Simulation summary

Q: What does r²SCAN+rVV10 give for Sn substituting for Se (site 1 of 2) in epsilon-InSe (P-6m2) (1 in 16) (remark: doubtful: it includes the strain energy of another functional's geometry)?
A: The substitutional energy is 3.00 eV.

Task: estimate the r²SCAN+rVV10 result for the Ru_Ni defect (next to 3 Ge, 3 Ni, 1 Pt and 3 Si) in Pt3Ni5Ge3Si5 (Cm) (1-in-10 replacement) (remark: doubtful: it includes the strain energy of another functional's geometry).
Answer: substitutional energy -0.32 eV

Q: What does DFT-r2SCAN give for Mo substituting for Ta in L12 TaRh3 (Pm-3m) (1 in 8)?
A: The substitutional energy is 1.68 eV.

Q: What does optB88-vdW give for the Ga_In defect (12-fold site) in BaPt4In6 (P-6m2) (1-in-18 replacement) (remark: doubtful: it includes the strain energy of another functional's geometry)?
A: The substitutional energy is -0.04 eV.